First-principles data

We ran RPBE//rev-vdW-DF2 on CH3NC(CH3)(O)O* dissociation to CH3NC(CH3)O* + O* at the (111) surface of copper and found that its activation barrier from the adsorbed reactant is 0.07 eV.
We ran ωB97M-V//r2SCAN+rVV10 on MoCl5 on clean AlN(10-10) (undissociated, 1.08 molecules/nm²) (remark: not checked against measurements; partly dissociated, with a bond stretched by over 18%; at best metastable, as a reacted form is lower in r2SCAN+rVV10) and found that its adsorption energy (negative if bound) is -6.47 eV.
We ran rev-vdW-DF2//r2SCAN+rVV10 on the etch reaction LaCl3(s) + 2 Hacnac(g) → LaCl(acnac)2(g) + 2 HCl(g) (acnac = 4-iminopent-2-en-2-olate) of bulk LaCl3 [P63/m] (remark: only r2SCAN+rVV10 has a lab check's verdict) and found that its overall reaction energy per atom removed is 3.10 eV.
When a single Nb adatom on Ag(100) is calculated with RPBE (remark: the same calculation in r2SCAN+rVV10 missed its lab check on metal adatoms), the adsorption energy from the free atom (negative if bound) is -2.479 eV.
We ran r2SCAN+rVV10 on the reaction Zr-O + CH3OH → Zr-OCH3 + H-O of one molecule with one Zr-O bond in amorphous ZrO2 (at one 2.05 Å bond picked as typical, with the attacked Zr bonded to 6 O, and the leaving O to 3 Zr at angles of 99° and 125° to the bond) (remark: this method missed its lab check on reaction energies; a learned potential made the glass; other bonds change too; the search is unsure in glasses with a metal; the molecule splits at another bond first) and found that its free energy of reaction (each gas at 1 bar, 25 °C) is 3.00 eV, its free energy of reaction (each gas at 1 bar, 400 °C) is 3.79 eV and its free energy of reaction (each gas at 1 bar, 900 °C) is 4.81 eV.
We ran r²SCAN on an O atom (bonded to 4 In; 3.63 Å from the defect) at an O vacancy (charge 0; the missing O was bonded to 4 In; nearest metals In at 1.4 Å, In at 2.0 Å, In at 2.4 Å, In at 2.8 Å and Zn at 3.7 Å) in non-crystalline In-Zn oxide of metal composition In:Zn = 2:1 (remark: such values missed their lab check; a learned potential made the glass) and found that its quadrupole coupling C_Q of ¹⁷O is 2.24 MHz and its field-gradient asymmetry η is 0.52.
We ran r²SCAN on a Ga atom (bonded to 6 O; to 5 O without the defect; 2.41 Å from the defect) at interstitial H (charge +1; as a hydroxyl; nearest metals Ga at 2.4 Å, In at 2.6 Å, Ga at 2.9 Å, In at 2.9 Å and In at 3.1 Å) in non-crystalline In-Ga oxide of metal composition In:Ga = 2:1 (remark: not checked against measurements; a learned potential made the glass; without the cell's charged background, about 0.2 eV higher per unit of positive charge; with the core hole its sign may differ) and found that its initial-state Ga 1s binding-energy shift (relative to its element's mean in the defect-free film) is 0.16 eV and its initial-state Ga 1s binding-energy shift (relative to the same atom without the defect) is 0.26 eV.
When the reaction C (second layer) + Si (top layer) → C (top layer) + Si (second layer) (direct exchange between the top two layers; the two bonded atoms swap places directly, with no adatom or vacancy to help) on unpassivated, adsorbate-free Si(001) surface, 2×1 (A = 2.36 nm² per surface cell) is calculated with r2SCAN+rVV10 (remark: a bare dimer is flat rather than buckled in some state; a structure isn't fully relaxed; its electronic state is in doubt; the reference surface relaxed to a lower form), the zero-point correction to the activation barrier is -0.02 eV.
We ran r²SCAN on the Mo_Al defect in cubic ScAl [Pm-3m] and found that its Bader charge of Mo is -1.63 e, its magnetic moment of Mo is 0 μB, its relaxation volume is -0.8 Å³, its shortest Mo-Sc distance is 2.89 Å and its shortest Mo-Al distance is 3.28 Å.
We ran r²SCAN on an O atom (bonded to 4 In; 3.11 Å from the defect) at an O vacancy holding two H (charge 0; as two H on metals; the missing O was bonded to 3 In; nearest metals In at 1.8 Å, In at 2.3 Å, In at 2.4 Å, In at 3.1 Å and In at 3.3 Å) in amorphous In-Zn oxide (In:Zn = 5:1) (remark: not checked against measurements; a learned potential made the glass; with the core hole its sign may differ) and found that its initial-state O 1s binding-energy shift (relative to its element's mean in the defect-free film) is 0.32 eV and its initial-state O 1s binding-energy shift (relative to the same atom without the defect) is 0.19 eV.
When the second transition state in the aqueous cleavage of the Si-Si bond of SiH(SiH3)2-SiH3 (a cluster model of silicon) by F⁻ (2 further explicit waters, etchant at 1 mol/L, associative path; at this point: Si-Si breaks) is calculated with ωB97M-V/SMD//B3LYP-D4, the intrinsic atomic orbital charge on the central Si is 0.71 e and the intrinsic atomic orbital charge on the leaving Si is -0.27 e.
When SiHI2 adsorbed on silicon-terminated RhSi(011) with the MnP structure (lattice axes b < a < c) and a precoverage of 8.8 Cl per nm² (in-plane cell area 1.58 nm²) is calculated with optB88-vdW//rev-vdW-DF2 (remark: the same calculation in rev-vdW-DF2 missed its lab check on clean surfaces; an adsorbed state may be short-lived), the change in adsorption energy from the clean surface (positive if weaker) is 0.73 eV.
We ran PBEsol on HSE06 geometries on the Ir_i defect in alpha-gallium nitride (charge 0, spin 1/2, about Cs symmetry, nucleus: Ir with 3 N at 1.99 to 2.44 Å and 5 Ga at 2.21 to 2.58 Å, part of the defect and with the most spin) (remark: transition-metal guests' couplings missed their lab check; the orbital term is left out, and may be large; the isotropic part lacks core polarization) and found that its axial ¹⁹³Ir hyperfine coupling b (A∥ = a + 2b) is -16.1 MHz.
We ran HSE on the Nb_In defect in cubic InAl3P4 [P-43m] (chemically ordered alloy) and found that its distance from the Nb atom to its nearest neighbour, P (charge -1) is 2.48 Å and its displacement of the Nb atom from the lattice site (charge -1) is 0.06 Å.
We ran GGA-PBEsol on Ta/Pd(100) (single adatom) (remark: the same calculation in r2SCAN+rVV10 missed its lab check on barriers; the adatom is metastable, as it's lower once it enters or rearranges the surface) and found that its hopping diffusion barrier in the easiest direction is 2.063 eV and its barrier for exchange with a surface atom is 0.256 eV.
We ran ωB97X-D3(BJ) on the gas-phase abstraction Mo((CH3)3CN)2(N(CH3)2)2 + OH → Mo((CH3)3CN)2(CH3NCH2)(N(CH3)2) + H2O and found that its Hirshfeld charge on the Mo in the first product is 0.75 e, its O-H distance (new bond in the second product) is 0.96 Å, its O-H Mayer bond order (new bond in the second product) is 1.00 and its Hirshfeld charge on the O in the second product is -0.33 e.
We ran r2SCAN with a full core hole on an O atom (neighbours Ga at 1.82 Å (which has 4 O), Ga at 1.94 Å (3 O), Ga at 1.96 Å (5 O); 2.8 Å from the defect) at an O vacancy (charge 0; the missing O was bonded to 3 Ga; nearest metals Ga at 1.5 Å, Ga at 1.7 Å, Ga at 2.7 Å, Zn at 3.1 Å and Zn at 3.2 Å) in non-crystalline Ga-Zn oxide of metal composition Ga:Zn = 1:1 (remark: such values missed their lab check; a learned potential made the glass) and found that its shift of the onset of the O K-edge absorption (relative to the same atom without the defect) is -0.54 eV and its shift of the centroid of the O K-edge absorption (relative to the same atom without the defect) is -0.07 eV.
When (Ca, Ti) co-doped layered hexagonal AlN with 16.7% Ca and 16.7% Ti on the cation sites, layers held flat (in-plane lattice fixed to that of wurtzite (0001) at -1% biaxial strain, one Al32Ca8Ti8N48 special quasirandom structure) is calculated with r2SCAN+rVV10, the volume per cation site is 20.58 Å³, the c/a ratio is 1.427 and the mean in-plane stress (positive if tensile) is -31.6 GPa.
We ran LAK on r2SCAN geometries on an O atom (bonded to 3 In and 1 Zn at 1.99 to 2.18 Å) in amorphous In-Ga-Zn oxide (In:Ga:Zn = 10:1:1) (defect-free, quenched sample 7) (remark: such values missed their lab check; a learned potential made the glass) and found that its quadrupole coupling C_Q of ¹⁷O is 1.49 MHz.
We ran HSE06 ΔSCF on r2SCAN+rVV10 geometries on a C atom (in C2H5; bonded to 2 H and C, and to Si of the surface) of reacted GaEt3 (split into C4H10Ga (on Ge) and C2H5 (on Si)) on bare Si0.5Ge0.5(100), with buckled dimers (p(2×2)) (coverage 0.82 per nm²) (remark: its lab check passed, but had no case like this; one random arrangement of the alloy; other products may be lower) and found that its core-level C 1s binding energy (from the vacuum level of the adsorbate-free surface, calibrated to one measured line) is 288.84 eV.
When a Zn atom (bonded to 4 O at 1.91 to 2.04 Å) in amorphous Ga-Zn oxide (Ga:Zn = 1:5) (defect-free, quenched sample 4) is calculated with LAK on r2SCAN geometries (remark: such values missed their lab check; a learned potential made the glass), the quadrupole coupling C_Q of ⁶⁷Zn is 22.8 MHz.
We ran ωB97M-V/SMD//B3LYP-D4 on the aqueous cleavage of the Si-N bond of Si(OH)3-NHSi(OH)3 (a cluster model of silicon nitride) by HF2⁻ with NH4⁺ (3 further explicit waters, etchant at 1 mol/L, its parts already together, associative path) (remark: this method missed its lab check) and found that its Gibbs energy of the reactant complex relative to the separated reactants (25 °C) is 5.5 kJ/mol, its Gibbs energy of the first transition state relative to the separated reactants (Si-F forms, 25 °C) is 48.7 kJ/mol, its Gibbs energy of the first intermediate relative to the separated reactants (adduct, 25 °C) is 21.5 kJ/mol, its Gibbs energy of the second transition state relative to the separated reactants (H transfer, 25 °C) is 41.2 kJ/mol, its Gibbs energy of the second intermediate relative to the separated reactants (adduct, 25 °C) is -8.2 kJ/mol and its Gibbs energy of the third transition state relative to the separated reactants (Si-N breaks, 25 °C) is -3.9 kJ/mol.
We ran HSE on the La_Hf–Li_i pair in monoclinic hafnia (charge +2, spin 1, about C1 symmetry, nucleus: O with 3 Hf at 2.11 to 2.26 Å, 1 O at 2.22 Å and 1 Li at 2.26 Å, 2.22 Å from the atom with the most spin) and found that its principal ¹⁷O hyperfine value (smallest in size) is 1.55 MHz, its principal ¹⁷O hyperfine value (middle in size) is 2.01 MHz, its principal ¹⁷O hyperfine value (largest in size) is -99.9 MHz and its core-polarization part of the isotropic ¹⁷O hyperfine coupling is 29.0 MHz.
We ran GGA-PBEsol on ZnS [P63mc] (wurtzite structure, in tension along [2-1-10], other stresses relaxed) and found that its true tensile stress (at 1% tensile strain) is 0.91 GPa, its true tensile stress (at 2.5% tensile strain) is 2.24 GPa, its true tensile stress (at 5% tensile strain) is 4.29 GPa, its true tensile stress (at 7.5% tensile strain) is 6.06 GPa, its true tensile stress (at 10% tensile strain) is 7.64 GPa and its true tensile stress (at 12.5% tensile strain) is 8.88 GPa.